- isolated system of one neutral nitrogen atom and one neutral neon atom, lowest-lying state found, classical elastic scattering, repulsive part of the interaction, vs. relative kinetic energy: scalar-relativistic LDA (remark: not checked against measurements) momentum-transfer cross section at 100 eV 1.41 Å², momentum-transfer cross section at 300 eV 0.761 Å², momentum-transfer cross section at 1000 eV 0.321 Å², momentum-transfer cross section at 3000 eV 0.111 Å²
- isolated system of one neutral neon atom and one neutral tellurium atom, lowest-lying state found, classical elastic scattering, repulsive part of the interaction, vs. relative kinetic energy: scalar-relativistic LDA (remark: not checked against measurements) momentum-transfer cross section at 100 eV 3.40 Å², momentum-transfer cross section at 300 eV 2.09 Å², momentum-transfer cross section at 1000 eV 1.02 Å², momentum-transfer cross section at 3000 eV 0.481 Å²
- isolated system of one neutral oxygen atom and one neutral niobium atom, lowest-lying state found, classical elastic scattering, repulsive part of the interaction, vs. relative kinetic energy: scalar-relativistic ωB97M-V (remark: not checked against measurements) momentum-transfer cross section at 100 eV 2.50 Å², momentum-transfer cross section at 300 eV 1.58 Å², momentum-transfer cross section at 1000 eV 0.792 Å², momentum-transfer cross section at 3000 eV 0.355 Å²
- isolated system of one neutral molybdenum atom and one neutral thallium atom, lowest-lying state found, classical elastic scattering, repulsive part of the interaction, vs. relative kinetic energy: scalar-relativistic CCSD(T) (remark: not checked against measurements) momentum-transfer cross section at 100 eV 5.68 Å²
- an isolated pair of neutral Te and Hg atoms, lowest electronic state found, classical scattering by the repulsive part of the potential, by centre-of-mass energy: scalar-relativistic PBE0 (remark: not checked against measurements) momentum-transfer cross section at 100 eV 5.85 Å², momentum-transfer cross section at 300 eV 3.91 Å², momentum-transfer cross section at 1000 eV 2.29 Å², momentum-transfer cross section at 3000 eV 1.28 Å²
- isolated system of one neutral boron atom and one neutral barium atom, lowest-lying state found, classical elastic scattering, repulsive part of the interaction, vs. relative kinetic energy: scalar-relativistic r2SCAN (remark: not checked against measurements) momentum-transfer cross section at 100 eV 3.00 Å², momentum-transfer cross section at 300 eV 1.62 Å², momentum-transfer cross section at 1000 eV 0.735 Å², momentum-transfer cross section at 3000 eV 0.309 Å²
- isolated system of one neutral sodium atom and one neutral iridium atom, lowest-lying state found, classical elastic scattering, repulsive part of the interaction, vs. relative kinetic energy: scalar-relativistic PBE0 (remark: not checked against measurements) momentum-transfer cross section at 100 eV 3.59 Å², momentum-transfer cross section at 300 eV 2.19 Å², momentum-transfer cross section at 1000 eV 1.13 Å², momentum-transfer cross section at 3000 eV 0.567 Å²
- an isolated pair of neutral Se and Sb atoms, lowest electronic state found, classical scattering by the repulsive part of the potential, by centre-of-mass energy: scalar-relativistic r2SCAN (remark: not checked against measurements) momentum-transfer cross section at 100 eV 4.91 Å², momentum-transfer cross section at 300 eV 3.10 Å², momentum-transfer cross section at 1000 eV 1.73 Å², momentum-transfer cross section at 3000 eV 0.904 Å²
- an isolated pair of neutral He and Cd atoms, lowest electronic state found, classical scattering by the repulsive part of the potential, by centre-of-mass energy: scalar-relativistic r2SCAN (remark: not checked against measurements) momentum-transfer cross section at 100 eV 1.68 Å², momentum-transfer cross section at 300 eV 0.831 Å², momentum-transfer cross section at 1000 eV 0.347 Å², momentum-transfer cross section at 3000 eV 0.127 Å²
- isolated system of one neutral carbon atom and one neutral gold atom, lowest-lying state found, classical elastic scattering, repulsive part of the interaction, vs. relative kinetic energy: scalar-relativistic ωB97M-V (remark: not checked against measurements) momentum-transfer cross section at 100 eV 2.69 Å², momentum-transfer cross section at 300 eV 1.65 Å², momentum-transfer cross section at 1000 eV 0.840 Å², momentum-transfer cross section at 3000 eV 0.391 Å²
- isolated system of one neutral vanadium atom and one neutral arsenic atom, lowest-lying state found, classical elastic scattering, repulsive part of the interaction, vs. relative kinetic energy: scalar-relativistic LDA (remark: not checked against measurements) momentum-transfer cross section at 100 eV 3.70 Å², momentum-transfer cross section at 300 eV 2.27 Å², momentum-transfer cross section at 1000 eV 1.15 Å², momentum-transfer cross section at 3000 eV 0.581 Å²
- isolated system of one neutral beryllium atom and one neutral cobalt atom, lowest-lying state found, classical elastic scattering, repulsive part of the interaction, vs. relative kinetic energy: scalar-relativistic ωB97M-V (remark: not checked against measurements) momentum-transfer cross section at 100 eV 1.61 Å², momentum-transfer cross section at 300 eV 0.876 Å², momentum-transfer cross section at 1000 eV 0.369 Å², momentum-transfer cross section at 3000 eV 0.147 Å²